DFT results

Formula & System & Method & Remark & Result \\
\hline
hydroxylated monoclinic HfO2(-111), with 2.3 terminal OH and 2.3 bridging OH per nm² & surface Hf atom (bonded to 6 O, and to F of the adsorbate; 1.9 Å below the adsorbate-free surface's top heavy atom) beside intact adsorbed hexafluorobutadiene, coverage 0.76 per nm² & PBEsol ΔSCF on r2SCAN+rVV10 geometries & its lab check passed, but had no case like this; a bond of the surface opens; less sure for a transition metal in a compound & XPS chemical shift of Hf 4f7/2 from the substrate component 0.19 eV \\
α-cristobalite SiO₂ (101) with silanol number α_OH = 4.9 nm⁻² (single silanols) & Hf atom (in C7H11HfN; bonded to N and 5 C, and to 2 O of the surface) of the adsorbed product of the step O-Hf(C5H5)(NMe2)2* + H → O-Hf(C5H5)(NMe2)* + HNMe2 (earlier: HfCp(NMe2)3 binds at O-H and loses NMe2 as HNMe2), adsorbed at a surface density of 0.61 × 10¹⁴ per cm² & PBEsol ΔSCF on r2SCAN+rVV10 geometries & not checked against measurements; the product may have lower forms; about the mean of a spin-split line; less sure for a transition metal in a compound & core-level shift (CLS) of Hf 4f7/2 referenced to Hf with 3 N and 5 C bonded neighbors in the isolated HfCp(NMe2)3 molecule 0.45 eV \\